Simulation summary

When AlMe2Cl adsorbed on bare tetragonal SrTiO3(001), TiO2-ended (coverage 0.83 per nm², reacted: split into AlCH3 (on O and Sr), CH3 (on Ti) and Cl (on Ti), 1 Al-C and 1 Al-Cl bonds opened) is calculated with ωB97M-V//r2SCAN+rVV10 (remark: not checked against measurements; the real surface's reconstruction is left out; counts from the monomer, though the vapour can be largely dimers; other products may be lower), the reactive adsorption energy E_ads vs. gas-phase adsorbate (more negative = stronger binding) is -3.65 eV.

We ran vdW-DF2 on NH₂ on clean W(110) (coverage 0.88 per nm², reacted: split into NH (on W) and H (on W), 1 N-H bond opened) (remark: the same calculation in r2SCAN+rVV10 missed its lab check; other products may be lower) and found that its reactive adsorption energy E_ads vs. gas-phase adsorbate (more negative = stronger binding) is -4.11 eV.

We ran r2SCAN+rVV10 on Hf(MeCp)2Me(OMe) adsorbed on bare β-Mo2N(001) (coverage 0.69 per nm², reacted: split into HfC13H17O (on Mo) and CH3 (on Mo), 1 Hf-C bond opened) (remark: this method missed its lab check; the surface is metastable, as it has a lower form; other products may be lower) and found that its reactive adsorption energy E_ads vs. gas-phase adsorbate (more negative = stronger binding) is -2.64 eV.

We ran ωB97M-V//r2SCAN+rVV10 on GaEt3 adsorbed on bare α-Al2O3(0001) (coverage 0.73 per nm², reacted: split into GaC4H10 (on Al and O) and C2H5 (on Al), 1 Ga-C bond opened) (remark: not checked against measurements; other products may be lower) and found that its reactive adsorption energy E_ads vs. gas-phase adsorbate (more negative = stronger binding) is -2.78 eV.

We ran r2SCAN+rVV10 on SiH₂Cl₂ adsorbate on the clean (110) face of rutile-structured SnO₂ (coverage 0.78 per nm², reacted: split into SiHCl2 (on O) and H (on O), 1 Si-H bond opened) (remark: not checked against measurements; electrons probably enter the slab's conduction band, so it's sensitive to the cell and method; depends on the slab's thickness; other products may be lower) and found that its reactive adsorption energy E_ads vs. gas-phase adsorbate (more negative = stronger binding) is -3.48 eV.

When SiF₄ adsorbed on amorphous Si₃N₄ (NH₂: 4.3 nm⁻², NH: 4.3 nm⁻²) (coverage 0.86 per nm², reacted: split into SiF3 (on N) and F (on Si), 1 Si-F bond opened) is calculated with RPBE-D3//r2SCAN+rVV10 (remark: not checked against measurements; one small patch, and a learned potential made the glass; the surface is metastable, as it has a lower form; other products may be lower), the reactive adsorption energy E_ads vs. gas-phase adsorbate (more negative = stronger binding) is -1.07 eV.

When SiH₄ on the bare surface of amorphous HfO₂ (coverage 0.84 per nm², reacted: split into SiH3 (on O) and H (on Hf), 1 Si-H bond opened) is calculated with ωB97M-V//r2SCAN+rVV10 (remark: not checked against measurements; one small patch, and a learned potential made the glass; other products may be lower), the reactive adsorption energy E_ads vs. gas-phase adsorbate (more negative = stronger binding) is -1.66 eV.

We ran HSE06-D3//r2SCAN+rVV10 on HfCp(NMe2)3 adsorbed on amorphous SiO2 with 4.1 OH per nm² (coverage 0.69 per nm², reacted: HfC11H24N3 (with H from the surface, on O)) (remark: the same calculation in r2SCAN+rVV10 missed its lab check; one small patch, and a learned potential made the glass; the surface is metastable, as it has a lower form; other products may be lower) and found that its reactive adsorption energy E_ads vs. gas-phase adsorbate (more negative = stronger binding) is -2.61 eV.

When Cl2 adsorbed on bare amorphous InGaZnO4 (coverage 0.86 per nm², reacted: split into Cl (on Zn) and Cl (on O and Zn), 1 Cl-Cl bond opened) is calculated with ωB97M-V//r2SCAN+rVV10 (remark: not checked against measurements; one small patch, and a learned potential made the glass; other products may be lower), the reactive adsorption energy E_ads vs. gas-phase adsorbate (more negative = stronger binding) is -1.68 eV.

When atomic Cl adsorbed on GaN(0001), with H on three in four of the top Ga atoms (coverage 0.95 per nm², reacted: on 1 Ga, H2 came loose from the slab, and in the surface 2 Ga-H bonds opened and 1 H-H bond formed) is calculated with HSE06-D3//r2SCAN+rVV10 (remark: not checked against measurements; the slab has an unscreened polarization field; other products may be lower), the reactive adsorption energy E_ads vs. gas-phase adsorbate (more negative = stronger binding) is -2.45 eV.

When Ru(EtCp)2 adsorbed on bare θ-TaN(0001), ending in Ta (coverage 1.12 per nm², reacted: split into RuC14H17 (on Ta) and H (on Ta), 1 Ru-C, 1 C-C and 1 C-H bonds opened and 1 Ru-C bond formed) is calculated with vdW-DF2 (remark: the same calculation in r2SCAN+rVV10 missed its lab check; the surface is metastable, as it has a lower form; other products may be lower), the reactive adsorption energy E_ads vs. gas-phase adsorbate (more negative = stronger binding) is -2.43 eV.

We ran rev-vdW-DF2//r2SCAN+rVV10 on the SiCl₄/anatase TiO₂(101) adsorption system with a bare substrate (coverage 0.86 per nm², reacted: split into SiCl3 (on O and Ti) and Cl (on Ti), 1 Si-Cl bond opened) (remark: not checked against measurements; other products may be lower) and found that its reactive adsorption energy E_ads vs. gas-phase adsorbate (more negative = stronger binding) is -1.32 eV.